hybrid DFT (HSE06) gives neutral scandium on the bismuth site in hexagonal Sc4SnBiN2 (P-6m2, hexagonal) (32-atom cell, μi = μi(pure element)) (remark: doubtful: it includes the strain energy of another functional's geometry) an E_form of 0.63 eV.
DFT (r2SCAN) predicts that a neutral iodine monovacancy (next to 3 K, 2 Na and 1 Tl) in monoclinic K2NaTlI4 (P2/m, monoclinic) (32-atom cell, μi = μi(pure element)) has an E_form of 3.69 eV.
hybrid DFT (HSE06) gives a neutral silicon monovacancy (5-fold site) in tetragonal La2Ir4GeSi3 (P-4m2, tetragonal) (30-atom cell, μi = μi(pure element)) (remark: doubtful: it includes the strain energy of another functional's geometry) an E_form of 3.92 eV.
DFT-PBEsol gives a neutral nickel monovacancy in tetragonal Fe2PtNi (I4/mmm, tetragonal) (32-atom cell, μi = μi(pure element)) an E_form of 2.12 eV.